VBr3 [R-3] by optB88-vdW//rev-vdW-DF2 (remark: not checked against measurements; open d shells are described poorly without a U) -> harmonic enthalpy of formation at 298 K (from solid V and Br2 gas at 1 bar) -1.200 eV/atom
an O vacancy near the interface of amorphous Al2O3 on amorphous In3GaZn2O8, 2.1 Å into the amorphous Al2O3 from interface 2, total charge 0, reaction: the O vacancy + H2 → 2 H on its cations by HISS (remark: one path at one site in one model; may include a change elsewhere in the stack; not checked against measurements) -> energy of the final state relative to the neutral site alone and H2 in the gas -0.54 eV
glassy Al2SiO5, one He atom, at one cell's bottleneck, in a ring of 3 Al, 2 Si and 5 O atoms, centred 1.78 Å from the nearest atom of the undisturbed glass, closest contact He to O 2.06 Å by rev-vdW-DF2 on r2SCAN+rVV10 geometries (remark: not checked against measurements; a learned potential made the glass; counted from a lower form of the glass) -> barrier to diffusion (highest point of the easiest path through the glass, relative to the lowest site) 1.10 eV
MFM capacitor at V = 0 (film: Pca21 Hf0.5Zr0.5O2 (111), both electrodes: Ru (0001)), 6 cation planes thick, ordered alloy, hcp Ru strained to fit the film, abrupt single-domain model, polarization counted from cubic fluorite, with Si in place of all the outermost cations at its top interface, polarized toward the top interface, planes counted from the interface that the polarization points away from by r2SCAN+rVV10 (remark: not checked against measurements; the film became distorted at an interface) -> out-of-plane polar cation-anion offset in cation plane 1 0.17 Å, out-of-plane polar cation-anion offset in cation plane 2 0.20 Å, out-of-plane polar cation-anion offset in cation plane 3 0.19 Å, out-of-plane polar cation-anion offset in cation plane 4 0.19 Å, out-of-plane polar cation-anion offset in cation plane 5 0.21 Å, out-of-plane polar cation-anion offset in cation plane 6 0.24 Å